Within GGA-PBE, SiO2 [Ima2, no. 46] (-0.8% biaxial strain in the (001) plane) is found to have a CBM effective mass of 1.29 m_e. Experiment gives SiO2 (amorphous) an electron mass of 0.5 m_e (film, tunnelling effective mass, thermally grown thin oxide, Fowler-Nordheim tunnelling).
Within GGA-PBE, MoTiN2O2 [C2/m, no. 12] (remark: doubtful) is found to have a CBM effective mass of 0.98 m_e.
Within GGA-PBEsol, Zn2TlNaF6 [Pmm2, no. 25] (at 7.5 GPa) is found to have a CBM effective mass of 0.58 m_e.
wurtzite-derived orthorhombic SnZnN2 [Pna21, no. 33] was studied in rev-vdW-DF2 (remark: doubtful: the gap is so narrow that the bands may be inverted), where its CBM effective mass equals 0.04 m_e.
Within r2SCAN meta-GGA, GaSc4YN6 [C2, no. 5] (remark: doubtful) is found to have a CBM effective mass of 0.32 m_e.
Within r2SCAN meta-GGA, cubic K2TeCl6 [Fm-3m] (at 1 GPa) is found to have a CBM effective mass of 0.51 m_e.
Within r2SCAN meta-GGA, AlSc4N5 [R-3m, no. 166] is found to have a CBM effective mass of 0.29 m_e.
Within GGA-PBEsol, AlIn2Sc3N6 [Cm, no. 8] is found to have a CBM effective mass of 0.51 m_e.
orthorhombic ZnGeN2 (+1.5% biaxial strain in the (001) plane) was studied in GGA-PBEsol, where its CBM effective mass equals 0.17 m_e.
Sc2AsPO8 [I-4m2, no. 119] (+3% uniaxial strain along [100]) was studied in GGA-PBE (remark: doubtful), where its CBM effective mass equals 0.90 m_e.
Within GGA-PBE, YGaAs2 [P3m1, no. 156] (remark: doubtful: the gap is so narrow that the bands may be inverted) is found to have a CBM effective mass of 0.05 m_e.
AlGa4N5 [I-4m2, no. 119] was studied in MS2, where its CBM effective mass equals 0.17 m_e.
Within rev-vdW-DF2, AlB3N4 [Pmm2, no. 25] is found to have a CBM effective mass of 1.06 m_e.
Within PBE+D4, monoclinic NaOH [P21/m] (+2% biaxial strain in the (001) plane, other dimensions held) is found to have a CBM effective mass of 0.47 m_e.
YCrO3 [Pnma] (+2% biaxial strain in the (100) plane, other dimensions held) was studied in revTPSS (remark: not the ground state; doubtful), where its CBM effective mass equals 1.85 m_e.
Within GFN1-xTB (tight binding), MoW3S8 [Pmm2, no. 25] (+1.6% biaxial strain in the (010) plane) is found to have a CBM effective mass of 0.72 m_e.